Calculated properties

Compound; Space group; System; Method; Remark; Result
rhombohedral SiGe; R3m, rhombohedral; germanium-site arsenic (As_Ge) (site 3 of 5), 1 in 20; r2SCAN; doubtful: it includes the strain energy of another functional's geometry; substitution energy 0.53 eV
triclinic Y2InGaAl2N6; P1, triclinic; -; PBE; -; ΔH_f -0.96 eV per atom
Al2NP; P3m1; neutral P-on-Al antisite (3-fold site), 36-atom cell, from the pure elements; PBE; -; formation enthalpy 3.13 eV
Be4ReGa; F-43m; neutral Ga vacancy, 24-atom cell; PBE; -; near-Fermi-level density of states (DOS, window half-width ≈ 0.4 eV) 0.406 states/eV per atom
monoclinic In2SbBi; P21/m, monoclinic; -; PBEsol; -; "cell length a 4.863 angstrom; lattice parameter b 4.819 angstrom; unit-cell edge length c 9.644 angstrom; calculated density 8.235 g/cm3; average nearest-neighbor distance 3.026 angstrom; conventional-cell β 90.00 deg"
alpha-Si3N4; P31c; neutral O interstitial, 28-atom cell, N-rich; MACE-MPA-0 (machine-learned potential); -; formation enthalpy 1.75 eV
cubic NbTaMo2; Fm-3m, cubic; (110) facet, 6.8 Å film; LDA; -; near-Fermi-level density of states (DOS, window half-width ≈ 0.2 eV) 1.169 states/eV per atom
monoclinic SnGeBi4Te8; Cm, monoclinic; -; SevenNet-l3i5+D3(BJ) (machine-learned potential); -; mean atomic volume 32.3 Å3/atom